Calculated properties

* Co (Fm-3m), free-standing 1 nm thick (111) film, 5 atomic layers: PBEsol (remark: a lower magnetic state may have been missed) max. site magnetic moment 1.70 μB, min. on-site moment μ_min (negative if antiparallel to μ_max) 1.59 μB, signed sum of atomic magnetic moments in the 5-atom cell 8.25 μB